When KCuPO4 (potassium copper phosphate) (space group P2_1, no. 4) is calculated with DFT-r2SCAN, the electron m* (∥ b) is 17 m_e and the electron effective mass along the a axis is 34 m_e.

We ran DFT-r2SCAN on SrCrNpO6 (space group P-31c, no. 163) and found that its conduction-band effective mass parallel to the ab plane is 4.6 m_e.

When IrPTe (space group Pbca, no. 61) is calculated with DFT-r2SCAN, the c-axis electron effective mass is 0.28 m_e, the electron m* (∥ b) is 0.75 m_e and the electron effective mass along the a axis is 0.86 m_e.

We ran DFT-r2SCAN on TlInF3 (space group I4/mmm, no. 139) and found that its conduction-band effective mass parallel to the ab plane is 1.1 m_e and its c-axis electron effective mass is 0.76 m_e.

We ran r2SCAN+U on YBiFe6(BO3)8 (space group P2) and found that its c-axis electron effective mass is 21 m_e.

We ran r2SCAN+rVV10 on Rb4CuAuP2 (space group C2/m, no. 12) and found that its effective electron mass at 7° to the c direction is 0.24 m_e, its electron m* (∥ b) is 0.60 m_e and its effective mass of conduction electrons along a direction inclined 7° to the reciprocal lattice vector a* is 0.65 m_e.

When Ba2Ti6O11N2 (space group Cm, no. 8) is calculated with DFT-r2SCAN, the electron m* (∥ b) is 1.9 m_e, the effective mass mn* for electrons 9° away from [101] is 6.1 m_e and the effective mass mn* for electrons 19° away from [10−1] is 16 m_e.

We ran DFT-r2SCAN on LuOF (lutetium oxide fluoride) (space group P2_1/c, no. 14) and found that its electron m* (∥ b) is 0.44 m_e, its effective mass mn* for electrons 10° away from [10−1] is 0.47 m_e and its effective mass mn* for electrons 9° away from [101] is 0.52 m_e.

We ran r2SCAN+U+rVV10 on KMoH2Br8 (space group P-1) and found that its electron m* at 4° relative to the a axis is 0.35 m_e and its electron effective mass at 5° from the b axis is 1.1 m_e.

When CsCuHgSe2 (space group Cmme, no. 67) is calculated with r2SCAN+rVV10, the electron m* (∥ b) is 0.24 m_e, the electron effective mass along the a axis is 0.38 m_e and the c-axis electron effective mass is 0.44 m_e.

When RbAuI3 (space group C2/m, no. 12) is calculated with r2SCAN+rVV10, the c-axis electron effective mass is 0.11 m_e and the electron m* (∥ b) is 0.28 m_e.

We ran DFT-r2SCAN on Ba3MgIrO6 (space group R-3c, no. 167) and found that its conduction-band effective mass parallel to the ab plane is 14 m_e and its c-axis electron effective mass is 2.5 m_e.

When Cm2S3 (space group Pnma, no. 62) is calculated with DFT-r2SCAN, the electron m* (∥ b) is 0.34 m_e, the c-axis electron effective mass is 0.50 m_e and the electron effective mass along the a axis is 0.74 m_e.

We ran r2SCAN+rVV10 on Rb2VAs2 (space group Ibam) and found that its c-axis electron effective mass is 0.094 m_e, its electron m* (∥ b) is 2.7 m_e and its electron effective mass along the a axis is 9.2 m_e.

When BiInSnO6 (space group P4_2nm, no. 102) is calculated with DFT-r2SCAN, the conduction-band effective mass parallel to the ab plane is 0.18 m_e and the c-axis electron effective mass is 0.16 m_e.

We ran r2SCAN+U on Na2NiPdF8 (space group Cmmm, no. 65) and found that its c-axis electron effective mass is 3.0 m_e and its electron m* (∥ b) is 25 m_e.

We ran DFT-r2SCAN on Hg4OF6 (space group P63mc) and found that its conduction-band effective mass parallel to the ab plane is 0.22 m_e and its c-axis electron effective mass is 0.29 m_e.

We ran DFT-r2SCAN on TlAgMoO5 (space group C2/c, no. 15) and found that its effective electron mass at 6° to the c direction is 0.49 m_e, its effective mass of conduction electrons along a direction inclined 6° to the reciprocal lattice vector a* is 2.9 m_e and its electron m* (∥ b) is 3.8 m_e.

We ran r2SCAN+U on UNpCl6 (space group R-3, no. 148) and found that its conduction-band effective mass parallel to the ab plane is 30 m_e and its c-axis electron effective mass is 21 m_e.

We ran r2SCAN+rVV10 on RbPbInCl4 (space group I4mm, no. 107) and found that its conduction-band effective mass parallel to the ab plane is 0.75 m_e.

When Y2CoTiO6 (space group P2_1/c, no. 14) is calculated with r2SCAN+U, the electron m* (∥ b) is 1.9 m_e, the effective mass of conduction electrons along a direction inclined 26° to the reciprocal lattice vector a* is 3.7 m_e and the effective mass mn* for electrons 6° away from [10−1] is 11 m_e.

We ran r2SCAN+rVV10 on C4H7GaO8 (space group Ibam, no. 72) and found that its electron m* (∥ b) is 4.4 m_e, its c-axis electron effective mass is 6.2 m_e and its electron effective mass along the a axis is 8.4 m_e.

We ran r2SCAN+rVV10 on TlCaNdCl6 (space group P-31c, no. 163) and found that its conduction-band effective mass parallel to the ab plane is 2.6 m_e and its c-axis electron effective mass is 2.4 m_e.

When C3H4N4Na2O7 (space group C2/c, no. 15) is calculated with r2SCAN+rVV10, the electron m* at 15° relative to the a axis is 16 m_e, the electron m* (∥ b) is 17 m_e and the effective mass of electrons at an angle of 15° to the normal of the ab plane is 44 m_e.